DFT results

When Rh2In9 (001) (space group P2_1/c) (4.8 Å film) is calculated with DFT-HSE06, the work function is 4.0 eV.
When the (100) surface of LaRu2GeP (space group I4mm) (4.1 Å film) is calculated with DFT-HSE06, the work function is 4.1 eV.
When a nanosheet of Pd2Te2SeS (space group P3m1) (1 layer) is calculated with DFT-r2SCAN (remark: doubtful), the work function is 6.1 eV.
When ZrTiTe3 (100) (space group P2_1/m) (13.5 Å film) is calculated with DFT-PBEsol, the work function is 4.8 eV.
When Mg5In (100) (space group Amm2) (9.7 Å film) is calculated with DFT-r2SCAN, the work function is 3.6 eV.
We ran DFT-HSE06 on Ag2CuSnSe4 (100) (space group I-4) (8.8 Å film) and found that its work function is 5.4 eV.
When IrPd2Zn5 (100) (space group I4/mmm) (5.8 Å film) is calculated with r²SCAN+D3(BJ), the work function is 4.6 eV.
We ran MS-PBEl on the (110) surface of SrCaAuAl (space group Amm2) (10.9 Å film) and found that its work function is 2.9 eV.
We ran DFT-HSE06 on half-Heusler TiNiSb (110) (6.2 Å film) and found that its work function is 4.3 eV.
When Pb5S3SeTe (100) (space group Imm2) (6.4 Å film) is calculated with DFT (LDA) (remark: doubtful), the work function is 4.6 eV.
We ran SCAN+rVV10 on ZrInSeS (11-20) (space group R3m) (5.4 Å film) (remark: doubtful) and found that its work function is 4.2 eV.
When Sr2NiGe (11-20) (space group R3m) (4.2 Å film) is calculated with DFT-HSE06, the work function is 2.8 eV.
We ran MS-B86bl on a nanosheet of TaS2 (tantalum disulphide) and found that its work function is 5.0 eV.
When MnCu4S5 (100) (space group I-4) (4.0 Å film) is calculated with DFT-PBEsol, the work function is 5.4 eV.
We ran r²SCAN+SOC on Zr2InN (11-20) (space group R-3m) (4.9 Å film) and found that its work function is 3.5 eV.
When the (10-10) surface of Y3FeAl3Sn2 (space group P-62m) (18.6 Å film) is calculated with mBEEF, the work function is 3.5 eV.
We ran DFT-r2SCAN on a (10-11)-cut slab of Mg2LaAs2 (about 10 Å thick (on the ordered crystal's own axes)) and found that its work function is 4.5 eV.
We ran DFT-r2SCAN on Zr2IrZn (001) (space group P2_1/m) (12.2 Å film) and found that its work function is 3.1 eV.
We ran HSE03 on the (100) surface of CaCu4Zn4 (space group I4/m) (8.2 Å film) (remark: doubtful: the cells may differ in a second way, such as a distortion that only some of them made, so their differences needn't come from the stated change) and found that its work function is 3.7 eV.
We ran DFT-PBEsol on the (001) surface plane of Mo (molybdenum) (space group Pm-3n) (5.6 Å film) and found that its work function is 4.2 eV. Measurements on Mo (Im-3m) find a work function of 4.4 eV (single crystal, (001) face).
When ZrTi3N2 (010) (space group Amm2) (13.9 Å film) is calculated with DFT-PBEsol, the work function is 3.6 eV.
When CaNiCN (100) (space group P4/nmm) (6.8 Å film) is calculated with DFT (LDA), the work function is 3.3 eV.
We ran vdW-DF-cx on ScZr4Cu (110) (space group P4/mmm) (8.9 Å film) and found that its work function is 3.0 eV.
When the (10-10) surface of Sc3ZnAl3Ge2 (space group P-62m) (11.7 Å film) is calculated with DFT-PBEsol, the work function is 3.4 eV.